{"compound": "strontium bismuth oxide Sr4Bi6O19", "space_group": "I23", "method": "DFT-HSE06", "calculated bandgap energy [eV]": 1.46}
{"compound": "KBa7MgAl12SbO24", "space_group": "R3m", "method": "r2SCANh", "E_f [eV per atom]": -3.09}
{"compound": "MgAlSbTe", "space_group": "Pca21", "method": "r2SCAN+rVV10", "modulus of elasticity in shear [GPa]": 20, "Young's modulus (Y) [GPa]": 52}
{"compound": "nickel copper beryllium silicide Ni4Cu2Be3Si3", "space_group": "P63/mmc", "method": "DFT-r2SCAN", "modulus of elasticity in shear [GPa]": 81, "Young's modulus (Y) [GPa]": 212}
{"compound": "NaLa23V7O44(PO4)", "space_group": "P1", "method": "DFT-HSE06", "volume per atom [Å³/atom]": 15.9}
{"compound": "Co-Ni-Pt compound Co3NiPt4", "space_group": "P4mm", "method": "DFT-r2SCAN", "bulk modulus K [GPa]": 235}
{"compound": "Au2TeO6", "space_group": "P21/c", "system": "(100) surface", "method": "r2SCAN+D4", "ionisation energy [eV]": 7.58}
{"compound": "TiNb3SiS4", "space_group": "I4/mcm", "method": "DFT-r2SCAN", "mass density [g/cm³]": 2.89, "energy relative to competing phases [meV/atom]": 208, "cohesive energy (E_coh) [eV per atom]": 5.58, "N(EF) [per eV per atom]": 0.55}
{"compound": "Nd-Y-Mg compound Nd3Y3Mg23", "space_group": "R3m", "method": "DFT-r2SCAN", "E_f [eV per atom]": -0.09}
{"compound": "Ag8CuMg15Ga7TiS32", "space_group": "P1", "method": "r2SCANh", "calculated bandgap energy [eV]": 1.49}
{"compound": "YZn3P3", "space_group": "P63/mmc", "system": "(10-11) surface", "method": "DFT-r2SCAN", "remark": "may be polar", "E_surf [J m⁻²]": 0.90}
{"compound": "WSi2N4", "space_group": "R3m", "system": "(11-20) surface", "method": "r2SCAN+rVV10", "E_surf [J m⁻²]": 3.65}